DFT results

amorphous In-Ga-Zn oxide (In:Ga:Zn = 5:1:6), Zn atom (bonded to 4 O; 3.82 Å from the defect) at interstitial H (charge -1; as H on metal; nearest metals Zn at 1.7 Å, In at 1.9 Å, Zn at 2.2 Å, Zn at 3.3 Å and In at 3.5 Å) by HSE06 on r²SCAN geometries (remark: such values missed their lab check; a learned potential made the glass; usually not the lowest form at this charge) -> quadrupole coupling C_Q of ⁶⁷Zn 21.7 MHz
surface reaction CH₃CHCCHCCHCH_ads → CH₃CCCHCCHCH_ads + H_ads on CoSi₂(110), Co/Si termination by harmonic transition-state theory on RPBE//rev-vdW-DF2 -> log10 of the forward rate constant in s⁻¹ (200 °C) -0.6, log10 of the forward rate constant in s⁻¹ (300 °C) 1.7, log10 of the forward rate constant in s⁻¹ (400 °C) 3.4, log10 of the backward rate constant in s⁻¹ (300 °C, per site at unit coverages) 6.9
wurtzite AlN [P6₃mc, hexagonal], oxygen interstitial defect (Oᵢ), net spin 1 μB at charge -1 and 0 μB at charge -2, in a metastable form at charge -1 by DFT (r2SCAN) (remark: one charge is never the lowest (negative U); such energies were too low in their lab check) -> vertical emission energy if radiative (electron capture at charge -1) 1.58 eV, vertical photoionization energy (electron release from charge -2) 3.76 eV, vertical emission energy if radiative (hole capture at charge -2) 1.14 eV, vertical photoionization energy (hole release from charge -1) 3.33 eV
α-cristobalite SiO2(101) with 4.9 single silanols per nm², band of the symmetric Mo-Cl stretch of Cl bonded to Mo (mixed with the skeletal bend at Mo bonded to two Cl and three O; torsion of OH bonded to Si; one mode per cell) at the reacting site after the step O-MoOCl3* + H2O → O-MoOCl2(OH)* + HCl (earlier: MoOCl4 binds at O-H and loses Cl as HCl), 1.6 nm² cell by r²SCAN+rVV10 (remark: such values missed their lab check in r2SCAN+rVV10; the product may have lower forms; less sure, as it couples to atoms that were held) -> harmonic wavenumber 364 cm-1, harmonic wavenumber with D in place of H 363 cm-1
a-In–Ga–Zn–O with cation ratio In:Ga:Zn = 4:1:1, In atom (bonded to 6 O; 3.80 Å from the defect) at an O vacancy (charge 0; the missing O was bonded to 4 In; nearest metals In at 1.8 Å, In at 2.0 Å, In at 2.4 Å, In at 2.7 Å and In at 3.6 Å) by DFT (r2SCAN) (remark: such values missed their lab check, which had only other elements; a learned potential made the glass; it may ionize in a larger cell) -> quadrupole coupling C_Q of ¹¹⁵In 113 MHz, field-gradient asymmetry η 0.85
a-In–Ga–Zn–O with cation ratio In:Ga:Zn = 2:3:1, O atom (bonded to 3 In and 1 Zn; 2.73 Å from the defect) at an O vacancy holding two H (charge 0; as two H on metals; the missing O was bonded to 1 In and 2 Ga; nearest metals Ga at 2.0 Å, In at 2.1 Å, Ga at 2.5 Å, In at 3.0 Å and Ga at 3.4 Å) by HSE06 on r²SCAN geometries (remark: such values missed their lab check; a learned potential made the glass) -> quadrupole coupling C_Q of ¹⁷O -1.70 MHz
O-site Cl in amorphous Ga-Zn mixed oxide ([Ga]:[Zn] = 1:1) by hybrid DFT (HSE06) (remark: a learned potential made the glass; not checked against measurements) -> standard deviation over sites of the reaction energy of filling the O vacancy (from ½Cl2, charge 0 when empty and +1 when filled, Fermi level at the conduction band minimum) 0.45 eV, standard deviation over sites of the reaction energy of filling the O vacancy (from ½Cl2, charge +2 when empty and +1 when filled, Fermi level at the conduction band minimum) 0.50 eV
a-Ga-Zn-O (cation ratio Ga:Zn = 1:2), Zn atom (bonded to 4 O; 3.93 Å from the defect) at an O vacancy holding one H (charge +1; as H on metal; the missing O was bonded to 1 Ga and 2 Zn; nearest metals Ga at 1.7 Å, Zn at 1.9 Å, Zn at 3.3 Å, Zn at 3.3 Å and Ga at 3.3 Å) by DFT (r2SCAN) (remark: not checked against measurements; a learned potential made the glass; without the cell's charged background, about 0.2 eV higher per unit of positive charge; with the core hole its sign may differ) -> initial-state Zn 1s binding-energy shift (relative to its element's mean in the defect-free film) 0.28 eV, initial-state Zn 1s binding-energy shift (relative to the same atom without the defect) 0.61 eV
polar o-HfO₂ with 6.25% of the cations replaced by Gd and 1.56% of the O sites left vacant as compensation, (001) film at 0% biaxial strain, one quasi-random Hf30Gd2O63 cell, uniform polarization reversal through the tetragonal structure by r²SCAN+rVV10 (remark: 4f levels left out) -> volume per cation site (at the transition state) 33.56 Å³, computed band gap (at the transition state) 4.14 eV
the reaction Ru(Me-amd)2(CO)2* → Ru(CH3NC(CH3)NCH2)(Me-amd)(CO)2* + H* on Ru(0001) precovered with 15.7 Zn per nm², 1.59 nm² cell, Me-amd: N,N'-dimethylacetamidinate by RPBE//rev-vdW-DF2 -> energy of the transition state relative to the gas-phase reactant 1.79 eV
heavily Mg-doped InAlP₂ (P-4m2) with 3.12% substitution on the In sublattice (3.4×10²⁰ cm⁻³), ordered alloy, periodic array of neutral dopants, at the undoped r2SCAN lattice, no spin-orbit coupling by TASK on r²SCAN geometries (remark: the same calculation in HSE06 missed its lab check) -> optical effective mass of the holes 0.604 m_e, unscreened plasma energy 0.881 eV
clean iridium (111) surface, ordered monolayer of the thiol C11H24OS (R-SH → RS* + ½ H2, R = 11-hydroxyundecyl), 4.49 molecules per nm², 2 per cell by BEEF-vdW on rev-vdW-DF2 geometries (remark: this kind of calculation missed its lab check; such changes were mostly too negative) -> change in work function on coating -2.18 eV
beta-Ga₂O₃, pair made of titanium replacing gallium and calcium replacing gallium (Ti_{Ga}–Ca_{Ga}), in its lowest form at each charge by DFT (r2SCAN) (remark: not checked against measurements) -> lowest principal value of the elastic dipole (positive if it expands the crystal) (charge 0) 13.0 eV, middle principal value of the elastic dipole (positive if it expands the crystal) (charge 0) 14.8 eV, highest principal value of the elastic dipole (positive if it expands the crystal) (charge 0) 17.7 eV
HfO2 [Pca21], polar orthorhombic structure, axes b < c < a, in shear on (110) along [001], other stresses relaxed by DFT (r2SCAN) -> distance between the Hf-O neighbours that the load stretches most (at 0% shear strain) 2.235 Å, distance between the Hf-O neighbours that the load stretches most (at 1.4% shear strain) 2.252 Å, distance between the Hf-O neighbours that the load stretches most (at 3.5% shear strain) 2.283 Å, distance between the Hf-O neighbours that the load stretches most (at 5.2% shear strain) 2.317 Å, distance between the Hf-O neighbours that the load stretches most (at 6.1% shear strain) 2.338 Å, distance between the Hf-O neighbours that the load stretches most (at 7% shear strain) 2.363 Å
oxygen vacancy near the SiO₂/Si(001) interface, 0.1 Å into the Si from interface 1, total charge 0, reaction: Si-Si + HCl → Si-Cl + H-Si by hybrid DFT (HSE06) (remark: one path at one site in one model; not checked against measurements) -> forward barrier 1.23 eV, reverse barrier 0.90 eV, reaction energy (final less initial state) 0.34 eV
dangling bond on an In atom bonded to two As and one O, close to the interface of In-terminated InAs(001) with HfO₂, 0.3 Å into the InAs from interface 1, the upper cation-terminated (001) face of InAs against HfO2, total charge 0, reaction: In• + HCl → In-Cl + H by LC-ωPBE (remark: one path at one site in one model; the released atom ends up bonded, not free; an end point may not be fully relaxed; not checked against measurements) -> energy of the initial state relative to the neutral dangling bond alone and HCl in the gas 0.92 eV, energy of the transition state relative to the neutral dangling bond alone and HCl in the gas 1.06 eV